First-principles data

| compound | system | method | remark | result |
|---|---|---|---|---|
| gas-phase reaction CH3NC(CH3)NCH2 → CH3NCCH2 + CH2NH | - | r2SCAN+rVV10//PBE0-D3(BJ) | the same calculation in ωB97M-V missed its lab check on main-group barriers | activation enthalpy at 298 K (one step) 277.9 kJ mol⁻¹ |
| gas-phase reaction CH3C(O)OH + SiCl(OSiH3)3 → HCl + Si(OSiH3)3(OC(O)(CH3)) | second reactant: a molecular model of a chloride; surface modeled: silica | PBE0-D3(BJ)//ωB97X-D3(BJ) | not checked against measurements | enthalpy barrier at 298 K with respect to the free reactants on the singlet potential energy surface 59.6 kJ mol⁻¹ |
| gas-phase reaction Te(OEt)2 → TeH(OEt) + MeCHO | - | r2SCAN-D4//PBE0-D3(BJ) | not checked against measurements | enthalpy of activation at 298 K (one step) 165.1 kJ mol⁻¹ |
| gas-phase reaction cyclo[C(CH3)(SiH3)CHCHCHCH] → cyclo[C(CH2)CHCHCHCH] + SiH4 | - | optB88-vdW//PBE0-D3(BJ) | the same calculation in ωB97M-V missed its lab check on main-group barriers | activation enthalpy at 298 K (one step) 270.1 kJ mol⁻¹ |